At the MACE-MPA-0 (machine-learned potential) level, Ga₃NbSc₄ (I4/mmm, no. 139) shows a volume per atom of 19 Å3/atom.
According to DFT (r2SCAN), WMoCa₆O₁₂ (R3̄, no. 148) (+2% uniaxial strain along [11-20]) has an E(ε) − E(0) of 2.501 meV/atom and an applied uniaxial stress (σ > 0 for tension) of 2.988 GPa.